Simulation summary

According to HSE06 hybrid DFT, CsKUBr6 (space group F-43m) (remark: doubtful) has a calculated band gap of 0.00 eV. According to HSE06 hybrid DFT, lithium niobite (LiNbO2) (+3% uniaxial strain along [1-100], other dimensions held) has a calculated band gap of 2.17 eV. According to HSE06 hybrid DFT, SnSi6C3Ge4 (space group R3m) has a calculated band gap of 0.00 eV. According to r2SCAN meta-GGA, Ga3BN2P2 (space group P3m1) (at 12 GPa) has a calculated band gap of 0.00 eV. According to HSE06 hybrid DFT, fluorite-type SnO2 has a calculated band gap of 1.80 eV. When SnO2 (phase not stated) is measured, the band gap is 3.6 eV (bulk, approximate). At the DFT-LDA level, PbCd2ZnSe4 (space group Cm) shows a calculated band gap of 0.32 eV. At the SCC-DFTB+LJ (tight binding) level, C22H14N2O2S (space group C2/c) shows a calculated band gap of 2.43 eV. According to HISS+SOC, Mg2AgF5 (space group Cmcm) (+2% biaxial strain in the (001) plane, other dimensions held) has a calculated band gap of 5.29 eV. According to HISS, Ti2ZrRuN4 (space group P-6m2) (on the lattice of Ti2MoRuN4) has a calculated band gap of 0.00 eV. According to r²SCAN+rVV10, LiNbO3-type MgTiO3 (space group R3c) (+0.75% uniaxial strain along [1-100]) has a calculated band gap of 3.95 eV. Experimentally, unstrained MgTiO3 (geikielite, R-3) has a band gap of 3.7 eV. According to optB86b-vdW, CdHg3Te4 (space group I-42m) has a calculated band gap of 0.00 eV. At the HSE06 hybrid DFT level, SnPb2O4 (space group Pmc21) shows a calculated band gap of 1.29 eV. At the MN12-SX level, PdGeS2Se (space group C2/m) (+1.5% biaxial strain in the (010) plane) shows a calculated band gap of 2.05 eV. According to HSE06 hybrid DFT, HfTiRh6 (space group P4/mmm) (+2.4% biaxial strain in the (001) plane, other dimensions held) has a calculated band gap of 0.00 eV. According to TM, C12H16CdN2Te8 (space group C2/m) has a calculated band gap of 0.00 eV. At the HISS level, TaAs (space group I41md) (+2% uniaxial strain along [100], other dimensions held) shows a calculated band gap of 0.00 eV. According to DFT (PBEsol), YGaBr6 (space group Fm-3m) has a calculated band gap of 0.86 eV. At the PBE0 level, Rb2Cu2STe (space group Amm2) shows a calculated band gap of 3.24 eV. At the vdW-DF-cx level, Ba2SiSe2S2 (space group P21/m) shows a calculated band gap of 2.74 eV. According to HISS, C34H20F4O2 (space group P-1) (at 6 GPa) has a calculated band gap of 1.58 eV. According to WC, WMo3P6Sb2 (space group Cm) has a calculated band gap of 0.00 eV. At the AM05 level, NbCo2 (space group P63/mmc) shows a calculated band gap of 0.00 eV. When NbCo2 (MgCu2 type, Fd-3m) is measured, the band gap is 0 eV (a metal, no gap). At the PBEsol0 level, SnSi5 (space group C222) shows a calculated band gap of 1.42 eV. At the HSE06 hybrid DFT level, PbHg2SSe2 (space group P3m1) shows a calculated band gap of 0.00 eV.